Crystal	Space group	Functional	Theoretical smallest direct gap [eV]
In1 S1 Te1 Y1	No. 160	optPBE-vdW	1.922
ordered Fr$_{3}$TeSe$_{0.5}$S$_{0.5}$	No. 143	r2SCAN+SOC	1.853